First-principles data

With a collision-limit estimate on PBE0-D3(BJ), we obtain for the gas-phase reaction Re(CF3)(CO)5 → Re(CF3)(CO)4 + CO (remark: not checked against measurements) a common logarithm of an upper bound on the high-pressure-limit rate constant in s⁻¹ at 200 °C of -2.1, a common logarithm of an upper bound on the high-pressure-limit rate constant in s⁻¹ at 300 °C of 1.3 and a common logarithm of an upper bound on the high-pressure-limit rate constant in s⁻¹ at 400 °C of 3.7.
Calculations on the gas-phase reaction ZrCp2Cl2 → ZrCpCl2 + Cp with a collision-limit estimate on r2SCAN-D4//PBE0-D3(BJ) (remark: not checked against measurements) yield a common logarithm of an upper bound on the high-pressure-limit rate constant in s⁻¹ at 200 °C of -17.3, a common logarithm of an upper bound on the high-pressure-limit rate constant in s⁻¹ at 300 °C of -10.7 and a common logarithm of an upper bound on the high-pressure-limit rate constant in s⁻¹ at 400 °C of -6.0.
Calculations on the gas-phase reaction TeMe(NiPr2) → TeMe + NiPr2 with a collision-limit estimate on ωB97M-V//PBE0-D3(BJ) (remark: not checked against measurements; spin-orbit coupling is treated only roughly) yield a common logarithm of an upper bound on the high-pressure-limit rate constant in s⁻¹ at 200 °C of 1.3, a common logarithm of an upper bound on the high-pressure-limit rate constant in s⁻¹ at 300 °C of 4.4 and a common logarithm of an upper bound on the high-pressure-limit rate constant in s⁻¹ at 400 °C of 6.6.
Calculations on the gas-phase reaction W(CO)5(SMe2) → W(CO)4(SMe2) + CO with a collision-limit estimate on CCSD(T)//PBE0-D3(BJ) (remark: not checked against measurements) yield a common logarithm of an upper bound on the high-pressure-limit rate constant in s⁻¹ at 200 °C of -0.4, a common logarithm of an upper bound on the high-pressure-limit rate constant in s⁻¹ at 300 °C of 2.8 and a common logarithm of an upper bound on the high-pressure-limit rate constant in s⁻¹ at 400 °C of 5.1.
With a collision-limit estimate on PBE0-D3(BJ), we obtain for the gas-phase reaction Hf(iBu)(NMe2)3 → Hf(NMe2)3 + iBu (remark: not checked against measurements) a common logarithm of an upper bound on the high-pressure-limit rate constant in s⁻¹ at 200 °C of -13.5, a common logarithm of an upper bound on the high-pressure-limit rate constant in s⁻¹ at 300 °C of -7.5 and a common logarithm of an upper bound on the high-pressure-limit rate constant in s⁻¹ at 400 °C of -3.4.
Calculations on the gas-phase reaction W(CO)5(NMe3) → W(CO)5 + NMe3 with a collision-limit estimate on ωB97M-V//PBE0-D3(BJ) (remark: not checked against measurements) yield a common logarithm of an upper bound on the high-pressure-limit rate constant in s⁻¹ at 200 °C of 3.3, a common logarithm of an upper bound on the high-pressure-limit rate constant in s⁻¹ at 300 °C of 6.1 and a common logarithm of an upper bound on the high-pressure-limit rate constant in s⁻¹ at 400 °C of 8.1.
Calculations on the gas-phase reaction Al(NMe2)3 → Al(NMe2)2 + NMe2 with a collision-limit estimate on r2SCAN-D4//PBE0-D3(BJ) (remark: not checked against measurements) yield a common logarithm of an upper bound on the high-pressure-limit rate constant in s⁻¹ at 200 °C of -18.4, a common logarithm of an upper bound on the high-pressure-limit rate constant in s⁻¹ at 300 °C of -11.7 and a common logarithm of an upper bound on the high-pressure-limit rate constant in s⁻¹ at 400 °C of -6.9.
Calculations on the gas-phase reaction CrO2Cl2 → CrO2Cl + Cl with a collision-limit estimate on ωB97M(2)//PBE0-D3(BJ) (remark: not checked against measurements) yield a common logarithm of an upper bound on the high-pressure-limit rate constant in s⁻¹ at 200 °C of -20.8, a common logarithm of an upper bound on the high-pressure-limit rate constant in s⁻¹ at 300 °C of -14.2 and a common logarithm of an upper bound on the high-pressure-limit rate constant in s⁻¹ at 400 °C of -9.5.
Calculations on the gas-phase reaction GeCl3(NH2) → GeCl2(NH2) + Cl with a collision-limit estimate on PBE0-D3(BJ) (remark: not checked against measurements) yield a common logarithm of an upper bound on the high-pressure-limit rate constant in s⁻¹ at 200 °C of -23.7, a common logarithm of an upper bound on the high-pressure-limit rate constant in s⁻¹ at 300 °C of -16.6 and a common logarithm of an upper bound on the high-pressure-limit rate constant in s⁻¹ at 400 °C of -11.6.
With a collision-limit estimate on ωB97M(2)//PBE0-D3(BJ), we obtain for the gas-phase reaction V(NtBu)Cl3 → V(NtBu)Cl2 + Cl (remark: not checked against measurements) a common logarithm of an upper bound on the high-pressure-limit rate constant in s⁻¹ at 200 °C of -23.8, a common logarithm of an upper bound on the high-pressure-limit rate constant in s⁻¹ at 300 °C of -16.5 and a common logarithm of an upper bound on the high-pressure-limit rate constant in s⁻¹ at 400 °C of -11.4.
Calculations on the gas-phase reaction [GaCl2(NMe2)]2 → 2 GaCl2(NMe2) with a collision-limit estimate on CCSD(T)//PBE0-D3(BJ) (remark: not checked against measurements) yield a common logarithm of an upper bound on the high-pressure-limit rate constant in s⁻¹ at 200 °C of -6.5, a common logarithm of an upper bound on the high-pressure-limit rate constant in s⁻¹ at 300 °C of -1.8 and a common logarithm of an upper bound on the high-pressure-limit rate constant in s⁻¹ at 400 °C of 1.5.
With a collision-limit estimate on PBE0-D3(BJ), we obtain for the gas-phase reaction Ge(OiPr)4 → Ge(OiPr)3 + OiPr (remark: not checked against measurements) a common logarithm of an upper bound on the high-pressure-limit rate constant in s⁻¹ at 200 °C of -19.8, a common logarithm of an upper bound on the high-pressure-limit rate constant in s⁻¹ at 300 °C of -12.6 and a common logarithm of an upper bound on the high-pressure-limit rate constant in s⁻¹ at 400 °C of -7.6.